## initially bare Si(100), with buckled dimers (p(2×2)), then modified (added Cl: 5.1 per nm²), recoil ejection of SiCl from the surface, kick along the outward normal to the group SiCl as a whole, which has 3 Si-Si bonds to the surface and whose Si lies 1.94 Å below the highest atom, 1.18 nm² cell at 0 K, one trajectory after a recoil of 9.406 eV
r2SCAN molecular dynamics results
force pulling the SiCl back (at 9.77 fs): 3.40 eV/Å
force pulling the SiCl back (at 20.33 fs): 4.63 eV/Å
force pulling the SiCl back (at 34.08 fs): 3.52 eV/Å
force pulling the SiCl back (at 48.19 fs): 1.84 eV/Å
force pulling the SiCl back (at 69.14 fs): 1.60 eV/Å
force pulling the SiCl back (at 91.56 fs): 1.03 eV/Å